- Ir2FeCr (space group No. 119): HSE06 near-Fermi-level density of states (DOS, window half-width ≈ 0.2 eV) 0.637 states/eV per atom, DOS spin polarization near EF 7.74 %, largest atomic spin magnetic moment 3.509 μB